{"compound": "bixbyite In2O3", "space_group": "Ia-3", "system": "Be on In's site, on the 24d site with 6 O neighbours at a mean 2.19 Å", "method": "DD-RSH-CAM", "remark": "the host's gap may be too wide; this method missed its lab check", "charge-state transition level (+3/+2) referenced to the VBM [eV]": 1.54, "charge-state transition level (+3/+2) under the CBM [eV]": 2.14, "charge-state transition level (+2/+1) referenced to the VBM [eV]": 1.97, "charge-state transition level (+2/+1) under the CBM [eV]": 1.70, "charge-state transition level (+1/-1) referenced to the VBM [eV]": 2.37, "charge-state transition level (+1/-1) under the CBM [eV]": 1.30}
{"compound": "ferroelectric TaLiO3", "space_group": "R3c", "system": "Ti substitutional on Li", "method": "DD-RSH-CAM", "remark": "less sure for a partly filled d or f shell; this method missed its lab check", "charge-state transition level (+3/+2) referenced to the VBM [eV]": 4.23, "charge-state transition level (+3/+2) under the CBM [eV]": 2.39, "charge-state transition level (+2/+1) referenced to the VBM [eV]": 5.65, "charge-state transition level (+2/+1) under the CBM [eV]": 0.97}
{"compound": "ZrHfO4", "space_group": "Cmmm", "system": "interstitial Ta", "method": "G0W0@r2SCAN + r2SCAN relaxation energies", "remark": "a lower state may be missing; spin-orbit coupling matters here, and is left out; less sure for a partly filled d or f shell; an unsure finite-size correction; the host's gap may be too narrow; not converged with the cell's size; not checked against measurements", "charge-state transition level (+5/+3) referenced to the VBM [eV]": 3.40}
{"compound": "HfO2", "space_group": "Pca21", "system": "interstitial P", "method": "G0W0@r2SCAN + r2SCAN relaxation energies", "remark": "a lower state may be missing; an unsure finite-size correction; the host's gap may be too narrow; not converged with the cell's size; not checked against measurements", "charge-state transition level (+5/+3) referenced to the VBM [eV]": 2.38}
{"compound": "4H-SiC", "system": "complex formed by a C vacancy and a B substitutional on Si, in its lowest form at each charge", "method": "r2SCAN", "remark": "not checked against measurements", "charge-state transition level (0/-1) referenced to the VBM [eV]": 2.29, "rate of change with pressure of E_T − E_V for the (0/-1) level [meV/GPa]": -1, "∂(E_CBM − ε(0/-1))/∂P [meV/GPa]": 3}
{"compound": "B3 AlP", "system": "Si substitutional on P", "method": "DD-RSH-CAM", "remark": "this method missed its lab check", "charge-state transition level (+1/0) referenced to the VBM [eV]": 0.35, "charge-state transition level (+1/0) under the CBM [eV]": 2.14, "charge-state transition level (0/-1) referenced to the VBM [eV]": 0.87, "charge-state transition level (0/-1) under the CBM [eV]": 1.62}
{"compound": "zinc-blende BP", "system": "interstitial Ta", "method": "HSE06", "remark": "a lower state may be missing; spin-orbit coupling matters here, and is left out; less sure for a partly filled d or f shell; this method missed its lab check", "charge-state transition level (+1/0) referenced to the VBM [eV]": 1.17, "charge-state transition level (+1/0) under the CBM [eV]": 0.80, "charge-state transition level (0/-1) referenced to the VBM [eV]": 1.55, "charge-state transition level (0/-1) under the CBM [eV]": 0.41}
{"compound": "C adatom defect in free-standing monolayer MoS2 (2H phase)", "method": "rev-vdW-DF2", "remark": "the same atoms are lower as another defect; such values missed their lab check", "charge-state transition level (0/-1) referenced to the VBM [eV]": 1.83, "charge-state transition level (0/-1) under the CBM [eV]": -0.10, "vacuum-referenced (0/-1) charge transition level [eV]": -4.33}